First-principles data

As2 Cd1 Ce1 O8 (I$\bar{4}$m2, No. 119) by r²SCAN + spin-orbit coupling => magnitude of the valence-band spin splitting 0.00 meV, spin splitting of the conduction band 25 meV
C$_{16}$H$_{18}$Cu$_{3}$N$_{2}$O$_{18}$P$_{4}$ (P$\bar{1}$, No. 2) by r²SCAN+rVV10 => largest on-site spin moment (sphere-integrated) 0.70 Bohr magnetons
Pd2 Sc2 Si3 (Cmcm, No. 63) by r2SCAN => 3d-projected local density of states at the Fermi level per eV per scandium atom 0.72, 4d-projected local density of states at the Fermi level per eV per palladium atom 0.32, 3p-projected local density of states at the Fermi level per eV per silicon atom 0.32
Cl1 F2 In1 Pb1 (P2$_{1}$/m, No. 11) by r²SCAN+rVV10 => m$_{e}$* 1.10 mₑ
K2ZnGeBr6 (R3) by r²SCAN+rVV10 => Bader volume averaged over K sites 22.7 Å³, Bader volume averaged over Zn sites 15.6 Å³, Bader volume averaged over Ge sites 19.5 Å³, Bader volume averaged over Br sites 41.4 Å³
Ag1 Cl6 K2 Sb1 (P$\bar{1}$, No. 2) by HSE06 => calculated energy gap 2.6 eV
NaTc12Br25 (P-1) by r²SCAN+rVV10 => calculated min. direct gap 1.20 eV
LaCoRhSn2 (P4/nmm) by r2SCAN => Co-site μ$_{spin}$ magnitude (incl. SOC) 1.28 Bohr magnetons
Br4 Cs2 I2 Tc1 (I4/mmm, No. 139) by r²SCAN+rVV10 shifted to the HSE06 gap => n$_{⊥c}$ (λ = 589 nm) 2.29, n$_{c}$(589 nm) 2.55
Ag2 Al3 Ga4 (C2/m, No. 12) by r2SCAN => Re(ε) at 633 nm -24, imaginary dielectric function ε$_{2}$(633 nm) 31
Mo1 Rh5 (Cmmm, No. 65) by r2SCAN => Bader volume averaged over Mo sites 12.2 Å³, Bader volume averaged over Rh sites 14.3 Å³
Cs3PaTe4 (Cmmm) by r²SCAN+rVV10 shifted to the HSE06 gap => static index of refraction (electronic only) 2.35, ion-clamped dielectric constant 5.54, refractive index at 589 nm 2.75, Δn(λ → ∞) 0.240, Δn(589 nm) 0.395, photon energy at which the direct absorption coefficient reaches 1 μm⁻¹ 1.80 eV
Fe1 In3 O10 Ti2 (P2$_{1}$, No. 4) by r²SCAN+U => calculated energy gap 2.6 eV
As4 Cu1 Ir3 La2 (P$\bar{4}$m2, No. 115) by r2SCAN => nearest-neighbour Ir–As distance 2.46 Å, nearest-neighbour Cu–As distance 2.54 Å, nearest-neighbour La–As distance 3.27 Å
Ac1 Hf1 Np1 O6 (P$\bar{3}$1c, No. 163) by r²SCAN+U => hull distance 93 meV/atom, ρ$_{calc}$ 8.46 g/cm³
K2Co2Cl7 (P21) by r²SCAN+U+rVV10 => Bader volume averaged over K sites 21.0 Å³, Bader volume averaged over Co sites 12.3 Å³, Bader volume averaged over Cl sites 32.5 Å³